Simulation summary

With HISS, we obtain for interstitial O near the interface of Al2O3 on cation-terminated In0.5Ga0.5As(001) (0.7 Å into the In0.5Ga0.5As from interface 2, the lower cation-terminated (001) face of In0.5Ga0.5As against Al2O3, bonded to 1 Al + 1 Ga + 1 In at charge 0, bonded to 1 Al + 1 Ga at charge -2) (remark: one site in one model; shallow levels aren't counted; the defect moves or rebonds away from this site) a stable charge across the gap of In0.5Ga0.5As of 0.00 e.